Calculations on KSrBe2(BO3)2F (P63/m) with DFT (r2SCAN) yield a nearest neighbours (B–O) of 1.37 Å, a nearest neighbours (Be–O) of 1.60 Å, a nearest neighbours (Be–F) of 1.68 Å, a nearest neighbours (Sr–O) of 2.53 Å and a nearest neighbours (K–F) of 2.76 Å. Calculations on tetragonal ordered ZnTe0.5Se0.5 (I-42d) with r2SCAN+rVV10 and r2SCAN yield an elastic constant (C11) of 82.3 GPa, an elastic constant (C12) of 48.0 GPa, an elastic constant (C13) of 48.4 GPa, an elastic constant (C33) of 82.4 GPa, an elastic constant (C44) of 37.8 GPa and an elastic constant (C66) of 37.1 GPa. Calculations on orthorhombic KBaMnO4 (Pnma) with r2SCAN+U and HSE06 yield a highest polar longitudinal frequency of 874 cm-1. Calculations on the selenium 3d5/2 core state in rhombohedral ordered GeTe0.25Se0.75 (R3m) with hybrid DFT (HSE06) yield a binding energy from the valence band top of 53.62 eV.